DFT results

Task: estimate the LAK result for Nb3AsTe3 (P63/m) (r2SCAN structure).
Answer: ρ₀λ product along a (constant mean free path approximation) 91.5 ×10⁻¹⁶ Ω m², ρλ along the c axis at constant λ 29.2 ×10⁻¹⁶ Ω m² and resistivity times electron mean free path (same λ for all states, from the directional mean of the conductivity) 53.5 ×10⁻¹⁶ Ω m²

Q: What does DFT-r2SCAN give for interstitial hydrogen in amorphous indium zinc oxide (In:Zn = 2:1) (in charge state -1, bonded as H–O(In)3 with O–In distances 2.27, 2.31, 2.32 Å, next O 1.78 Å from H) (remark: a learned potential made the glass; this method's wavenumbers just missed their lab check)?
A: The harmonic wavenumber of the O–H stretching mode is 3342 cm-1, the d(O–H) is 0.983 Å and the q_Bader(H) is 0.59 e.

Task: estimate the optB88-vdW//rev-vdW-DF2 result for the reaction Ru(EtCp)2* → Ru(EtCp)* + (EtCp)* on Ru(10-11) (remark: the same calculation in rev-vdW-DF2 missed its lab check; the saddle is mainly another motion than the bond's breaking).
Answer: activation energy (E_a) relative to the adsorbed reactant state 1.33 eV and E_TS relative to the gas-phase reactant -0.28 eV

Q: What does DFT-HSE06 give for an O interstitial in hexagonal lanthanum sesquioxide (P-3m1) (most stable geometry for each charge state) (remark: not checked against measurements)?
A: The lowest eigenvalue of the elastic dipole tensor in charge state 0 (positive for lattice expansion) is 6.6 eV, the median of the three elastic dipole tensor eigenvalues for the defect with charge 0 (positive when the crystal tends to expand) is 10.7 eV and the highest principal component of the elastic dipole tensor, P_max (charge state 0, positive for expansion of the host) is 15.4 eV.

Task: estimate the CCSD(T)//ωB97X-D3(BJ) result for gaseous Zn(NH2)2 (name: diamidozinc) (remark: not checked against measurements; the ion is at best metastable).
Answer: adiabatic electron affinity (EA_a) -0.29 eV and vertical electron detachment energy of the anion 0.47 eV

Q: What does LAK on r²SCAN geometries give for Si3Ge (P-4m2) with As on 0.694% of the Si sites (2.5×10²⁰ cm⁻³) (ordered alloy, periodic array of neutral dopants, site beside 2 Si and 2 Ge, at the undoped r2SCAN lattice, site symmetry mm2, no spin-orbit coupling) (remark: the same calculation in HSE06 missed its lab check; another form is close in energy, and other methods may prefer it; the sampled k-points may miss some valleys)?
A: The optical mass of the pristine host at the same free-electron density with compensating jellium is 0.450 m_e and the unscreened ω_p of the jellium-compensated pristine host at equal electron concentration is 0.877 eV.

Task: estimate the rev-vdW-DF2 on r²SCAN+rVV10 geometries result for one H2O molecule in Si22C22O33H66 model of organosilicate glass (SiCOH) with a methyl-to-silicon ratio of 1 (min.-energy site, 1 cell, d(center–nearest atom) = 2.72 Å in pristine glass, min. contact d(H···O) = 2.14 Å) (remark: not checked against measurements; the glass is a bond-switching model).
Answer: solution energy (relative to the free gas, negative if bound) -0.51 eV

Task: estimate the optB88-vdW//rev-vdW-DF2 result for Al(N(CH3)2)(C2H5)2 adsorbed at the Al/Sc-terminated (111) face of Al3Sc (remark: the same calculation in rev-vdW-DF2 missed its lab check on binding energies).
Answer: harmonic free energy of adsorption at 10 Pa and 200 °C -0.40 eV, harmonic free energy of adsorption at 10 Pa and 300 °C -0.08 eV and harmonic free energy of adsorption at 10 Pa and 400 °C 0.23 eV

Task: estimate the r²SCAN+rVV10 result for the etch step F2(g) → F (on 1 Al) + F (on 1 N) (F2 breaking its F-F bond) on (10-10) face of AlN with no preadsorbed species (0.93 nm² slab model) (remark: charges from the smooth valence density).
Answer: total Bader charge of the gas-derived atoms in the adsorbed product state -1.29 e

Q: What does r²SCAN+rVV10 give for a full inhibitor layer of imidazole (bound by imidazole → C3H3N2* + ½ H2) on clean TiN (100) facet (1.78 nm² surface unit cell, packing density 3.9 molecules/nm²)?
A: The mean nitrogen-titanium bond length to the surface is 2.26 Å, the mean carbon-titanium bond length to the surface is 2.59 Å, the average Bader charge on each molecule's largest adsorbed fragment is -0.63 e and the change in cell dipole moment relative to the uninhibited surface, positive with the positive end outward is -2.59 e Å.

Task: estimate the r²SCAN+rVV10//rev-vdW-DF2 result for the reaction AlH(CH3)2F* + TiF3* → Al(CH3)2F* + TiHF3* on Al-terminated Al3Ti(110) (remark: the same calculation in rev-vdW-DF2 missed its lab check; may include the slab's own magnetism).
Answer: ΔE‡ from the separately adsorbed reactants 0.41 eV

Q: What does r²SCAN+rVV10 give for 1,3-dimethylimidazol-2-ylidene adsorbed on bare W(110) (molecular adsorption, coverage 0.88 nm⁻²) (remark: this method missed its lab check)?
A: The adsorption energy E_ads (negative = exothermic) is -4.10 eV.